DFT results

- sodium nitrate (0001) [R3̄c] on top of tungsten diselenide (0001) [P6₃/mmc]: r2SCAN+rVV10 with HSE06 band edges valence offset (film less substrate) -2.45 eV, conduction offset (film less substrate) 1.26 eV